Computed values

1. reaction Ti(C6H6)2(g) + 2 SiH3CH3(g) → TiSi2(s) + 7/3 C6H6(g) + 5 H2(g): ωB97M-V with measured sublimation enthalpies and rev-vdW-DF2's formation energy of the solid (remark: this method missed its lab check) heat of reaction at 298 K (ΔH) -1.24 eV
2. the reaction RuCp2(g) + 6 O3(g) → Ru(s) + 8 CO2(g) + 2 CO(g) + 5 H2(g): CCSD(T) with measured sublimation enthalpies heat of reaction at 298 K (ΔH) -46.35 eV
3. the reaction 2 Ru(dmbd)(CO)3(g) + 3 SiH3N(CH3)2(g) → Ru2Si3(s) + 3 CH3NCH2(g) + 6 C2H2(g) + 6 CO(g) + 10 H2(g), dmbd: 2,3-dimethylbutadiene: CCSD(T) with measured sublimation enthalpies and rev-vdW-DF2's formation energy of the solid heat of reaction at 298 K (ΔH) 17.32 eV
4. reaction Co(acac)2(g) + Si2H6(g) → CoSi2(s) + CH3CHCHC(CH3)O(g) + CH3CCH(g) + HCHO(g) + CO(g) + 2 H2(g) + H2O(g), acac: acetylacetonate: ωB97M-V with measured sublimation enthalpies and rev-vdW-DF2's formation energy of the solid (remark: this method missed its lab check) heat of reaction at 298 K (ΔH) 1.61 eV
5. the reaction Ru(CO)5(g) + 6 Al(CH3)3(g) → RuAl6(s) + 5 CO(g) + 18 CH3(g): ωB97M-V with measured sublimation enthalpies and rev-vdW-DF2's formation energy of the solid (remark: this method missed its lab check) heat of reaction at 298 K (ΔH) 31.10 eV
6. reaction Mo(N(CH3)2)4(g) + 8/7 HCHO(g) → Mo(s) + 24/7 HN(CH3)2(g) + 4/7 HCN(g) + 8/7 CO(g) + 4/7 CH3(g): ωB97M(2) with measured sublimation enthalpies (remark: the same calculation in ωB97M-V missed its lab check) heat of reaction at 298 K (ΔH) -0.17 eV
7. process that consumes RhCl(PF3)2(g) and 2 Al(CH3)3(g) to deposit RhAl(s) and evolve Al(CH3)2Cl(g), 2 PF3(g) and 4 CH3(g): CCSD(T) with measured sublimation enthalpies and rev-vdW-DF2's formation energy of the solid heat of reaction at 298 K (ΔH) 3.10 eV
8. reaction Ir(EtCp)(cod)(g) + 1/2 Si2Cl6(g) + 4 H2(g) → IrSi(s) + cyclo[C(CHCH3)CHCHCHCH](g) + 2 C2H4(g) + C2H2(g) + 2 CH4(g) + 3 HCl(g), cod: 1,5-cyclooctadiene: ωB97M-V with measured sublimation enthalpies and rev-vdW-DF2's formation energy of the solid (remark: this method missed its lab check) heat of reaction at 298 K (ΔH) 3.11 eV